With r²SCAN, we obtain for a Ga atom (bonded to 4 O; 3.57 Å from the defect) at interstitial H (charge -1; as a hydroxyl; nearest metals In at 2.6 Å, Zn at 2.6 Å, Ga at 2.7 Å, Ga at 2.8 Å and In at 3.0 Å) in amorphous-phase InGaZnO4 (remark: not checked against measurements; a learned potential made the glass; metals trap two of the electrons, and in HSE06 such forms are almost never as stable as charge +1; includes a lasting rearrangement of the glass; without the cell's charged background, about 0.2 eV higher per unit of positive charge; with the core hole its sign may differ) an initial-state Ga 1s binding-energy shift (relative to its element's mean in the defect-free film) of -0.44 eV and an initial-state Ga 1s binding-energy shift (relative to the same atom without the defect) of -0.12 eV.